Computed values

crystal, symmetry, case, functional, remark, result
In2O3 (amorphous), -, "In atom (bonded to 5 O; 3.80 Å from the defect) at interstitial H (charge -1; as H on metal; nearest metals In at 2.1 Å, In at 2.2 Å, In at 2.4 Å, In at 2.5 Å and In at 3.2 Å)", HSE06 on r2SCAN geometries, "such values missed their lab check, which had only other elements; a learned potential made the glass; usually not the lowest form at this charge; includes a lasting rearrangement of the glass", QCC C_Q for In-115 -140 MHz
gaseous Pt(CO)2(PMe3), -, name: dicarbonyl(trimethylphosphine)platinum, binary-encounter-Bethe (BEB) theory on Hartree-Fock orbitals with an ωB97M-V threshold, not checked against measurements, peak electron-impact TICS 23.0 Å²; electron kinetic energy at the ionisation cross-section peak (E_peak) 79 eV
MoO2* dissociation to MoO* + O* on C/Mo(110) with 7.1 C atoms/nm², -, 1.12 nm² cell, rev-vdW-DF2, the layer has a lower arrangement that the search missed; the surface itself rearranges; the search may have missed a lower arrangement of the layer; may include a further rebuilding of the surface, TS Mo···O distance (bond cleavage) 4.00 Å; magnitude of the TS imaginary frequency with the slab atoms held fixed 124 cm⁻¹; net Bader charge of the adsorbate at the transition state -1.07 e; zero-point energy contribution to the forward activation barrier -0.02 eV
gas-phase protonolysis TS for MoCl2F4 + HCl → MoCl3F3 + HF, -, singlet path, ωB97X-D3(BJ), -, absolute frequency of the imaginary mode 525 cm⁻¹; sum of Hirshfeld charges on the atoms of the first reactant 0.01 e
"a rearranged form of amorphous Si3N4 with NH2 and NH, after replacing 3.4 NH2 per nm² by F", -, 1.16 nm² cell, r2SCAN+rVV10, "a rebuilt layer, which a real surface needn't reach; one patch of a glass that a learned potential made; the starting surface has a lower form", "ΔV_vac relative to the unmodified surface, referenced to the bulk-like potential in the slab interior 1.06 eV"
the reaction RhO(EtCp)* → RhO* + (EtCp)* on Rh(100), -, -, harmonic transition-state theory on RPBE//rev-vdW-DF2, further bonds break past the saddle, log10 of the backward rate constant in site⁻¹ s⁻¹ at 300 °C and unit coverages 4.2
amorphous SiO2 with 4.1 OH per nm², -, "Cl atom (in a molecule with no bond to the surface; bonded to W; one of 6 alike) of intact adsorbed WCl6, coverage 0.69 per nm²", r2SCAN ΔSCF on r2SCAN+rVV10 geometries, "not checked against measurements; one small patch, and a learned potential made the glass; the surface is metastable, as it has a lower form; less sure, as electrons probably drifted into a level that the hole pulls down", Cl 2p3/2 BE shift (reference: Cl attached to W in WCl6 vapor) -0.41 eV; screening contribution to the Cl 2p3/2 binding energy shift with respect to Cl bound to W in gaseous WCl6 -0.70 eV
NH2NH* on Ir(111) at an acac precoverage of 3.1 nm⁻², -, "1.61 nm² cell, acac: acetylacetonate", RPBE//rev-vdW-DF2, "the same calculation in rev-vdW-DF2 missed its lab check on clean surfaces; the layer rearranges into a higher form than its reference, and a lower one may exist; the layer has a lower arrangement that the search missed; the search may have missed a lower arrangement of the layer", ΔEf [NH3(g)/H2(g) reference] 2.23 eV
monoclinic ZrO2, P21/c, "defect pair of zirconium-site niobium and zirconium-site scandium (Nb_Zr–Sc_Zr), charge -1, spin 1/2, about C1 symmetry, nucleus: O with 1 Nb at 2.13 Å and 3 Zr at 2.16 to 2.28 Å, 2.13 Å from the atom with the most spin", r2SCAN on HSE06 geometries, -, Voronoi spin population of the atom 0.021 electrons
diffusion of the Si vacancy along the coincidence interface of Si-terminated CoSi2(111) with bcc Ta(110), -, "matched at 5:8 surface cells, rotated by 24.7°, Ta strained by 0.5% and -1.5%", RPBE, the same calculation in r2SCAN missed its lab check; an idealized interface, "migration barrier in the easiest direction minus the bulk's, plus the segregation energy -0.97 eV"
"uncovered, distorted (100) face of TaN in its cubic phase", -, "C atom (bonded to N and 3 C; one of 2 alike) of intact adsorbed W(NtBu)2(NMe2)2, coverage 0.65 per nm²", r2SCAN+rVV10, "the thin slab distorts; the surface is metastable, as it has a lower form; at best metastable, as a reacted form is lower; a bond of the surface opens", bond distance R(C–N) 1.44 Å; length of the C–C bond 1.54 Å; Δz above the uppermost heavy atom of the adsorbate-free surface 5.1 Å
an O vacancy with added 2 H near the interface of HfO2/SiO2 on Si0.75Ge0.25(001) strained to Si, -, "1.3 Å into the amorphous SiO2 from interface 1, the upper (001) face of Si0.75Ge0.25 against SiO2", DFT-r2SCAN, one site in one model; not checked against measurements, "−ΔE for the capture of 2 free H atoms, with q = +2 before and after capture 4.83 eV; −ΔE for the capture of 2 free H atoms, with q = 0 before and after capture 6.02 eV; energy to remove 2 H atoms to the free-atom limit, Fermi level at the top of the Si0.75Ge0.25 valence band 6.02 eV; Eb(2 H), free-atom reference, positive if bound, EF = E_VBM + Eg/2 of Si0.75Ge0.25 6.02 eV; binding energy vs. 2 free H atoms (bound if > 0), Fermi energy at the conduction-band minimum of Si0.75Ge0.25 6.02 eV"
uncharged 180° domain wall in an SnS-type monolayer of SiS, -, "started on a row with an upper metal, two walls per 6 cells", DFT-PBEsol, "not checked against measurements; the wall may be at a saddle, and functionals differ widely", DW energy EDW (negative if the striped state is preferred) 261.17 meV/Å; maximum polar displacement between domain walls normalized to the single-domain value 1.05
InAlP2 (P-4m2) with 6.25% Ge substitution for P (1.4×10²¹ cm⁻³), -, "ordered alloy, periodic array of neutral dopants, at the undoped r2SCAN lattice, no spin-orbit coupling", DFT-r2SCAN, not checked against measurements, "E_VBM − EF (pristine host, rigid bands, equal hole concentration) 0.297 eV; D(EF) for rigid bands of the pure host at matched hole density 9.4e+21 per eV per cm³"
transition state of the gas-phase oxidative addition Pt(CH3)2(cod) + PH3 → PtH(CH3)2(PH2)(cod), -, "singlet path; cod: 1,5-cyclooctadiene", ωB97X-D3(BJ), -, absolute frequency of the imaginary mode 180 cm⁻¹; sum of Hirshfeld charges on the atoms of the first reactant 0.06 e
B substituted at the Ni position in non-crystalline Ni50Ta50, -, mean over sites, RPBE on r2SCAN geometries, not checked against measurements; a learned potential made the glass; only 2 sites gave a value, E_f of the substitutional defect relative to bulk B and bulk Ni 0.26 eV
RuTi, Pm-3m, "fluorine in an interstitial position (F_i), under 1 bar of F2, if no compound forms", DFT-r2SCAN, not checked against measurements, log10 of the fluorine solubility (atoms per host atom) at 100 °C -12.3; log10 of the fluorine solubility (atoms per host atom) at 400 °C -8.4; log10 of the fluorine solubility (atoms per host atom) at 800 °C -6.6
amorphous Ga-Zn oxide (Ga:Zn = 1:2), -, "Ga atom (bonded to 4 O; 2.66 Å from the defect) at interstitial H (charge -1; as a hydroxyl; nearest metals Zn at 2.2 Å, Zn at 2.4 Å, Zn at 2.4 Å, Zn at 2.5 Å and Zn at 2.6 Å)", DFT-r2SCAN, "not checked against measurements; a learned potential made the glass; metals trap two of the electrons, and in HSE06 such forms are almost never as stable as charge +1; includes a lasting rearrangement of the glass; without the cell's charged background, about 0.2 eV higher per unit of positive charge; with the core hole its sign may differ", "initial-state gallium 1s core-electron binding energy minus its mean value in the film without defects -0.02 eV; initial-state contribution to the Ga 1s binding energy shift, referenced to the same atom with no defect present -0.23 eV"
the reaction SiF2CH3* → SiFCH3* + F* on Si-terminated HfSi(210) (axes b < c < a), -, -, optB88-vdW//rev-vdW-DF2, not checked against measurements, reaction energy with each species adsorbed separately -0.17 eV
polar orthorhombic (Pca21) HfO2 with Y on 6.25% of the cation sites and compensating vacancies on 1.56% of the O sites, -, "(001) film at +1% biaxial strain, one quasi-random Hf30Y2O63 cell, lowest unconstrained path found for polarization reversal in 32 formula units", HSE06 on r2SCAN+rVV10 geometries, -, calculated band-gap energy (at the transition state) 5.32 eV
4H-SiC, P63mc, "B on C's site next to Cl on C's site, 4H polytype, charge -2, on the C site with 4 Si at 1.88 to 1.90 Å and the C site with 4 Si at 1.89 Å", DFT-r2SCAN, such values missed their lab check, "defect-induced change in the 1s binding energy of one carbon atom 2.7 Å from the center of the defect (initial-state model, relative to the perfect crystal) -0.73 eV; defect-induced change in the 1s binding energy of one carbon atom 3.5 Å from the center of the defect (initial-state model, relative to the perfect crystal) -0.18 eV; initial-state chemical shift of the carbon 1s binding energy, referenced to the perfect host, for the atom with the 3rd highest value among 3 distinct kinds located 4.1 Å from the centre of the defect -0.70 eV; initial-state C 1s core-level binding energy shift relative to the pristine crystal for an atom 4.1 Å from the defect center (2nd highest value among 3 inequivalent site types at that distance) -0.60 eV; initial-state C 1s core-level binding-energy shift relative to the perfect crystal (single atom 4.1 Å from the defect center, highest value among 3 inequivalent sites at that distance) -0.16 eV; defect-induced change in the 1s binding energy of one carbon atom 4.5 Å from the center of the defect (initial-state model, relative to the perfect crystal) -0.55 eV"
clean Pt(111), -, "C atom (in C4H10AlO; bonded to 3 H and Al) of the adsorbed product of the step AlMe2(OiPr) → AlMe(OiPr)* + Me*, coverage 0.94 per nm²", PBEsol ΔSCF on r2SCAN+rVV10 geometries, "its lab check passed, but had no case like this; the program warned about the relaxation's electronic state; the product may have lower forms", "C 1s binding energy (referenced to the Fermi level, calibrated to one measured line) 282.97 eV"
added Ir atom in a-LaAlO3, -, "charge +1, mean over cells' lowest sites", DFT-r2SCAN, a learned potential made the glass, Bader charge of Ir 0.43 e; net spin magnetization 0.0 μ_B
ZnS, F-43m, "in tension along [110], other stresses relaxed", DFT-r2SCAN, -, lateral strain ε_lat normal to the plane containing the load axis and [001] at 30% longitudinal tensile strain 1.4 %; lateral strain ε_lat normal to the plane containing the load axis and [001] at 32.5% longitudinal tensile strain 1.1 %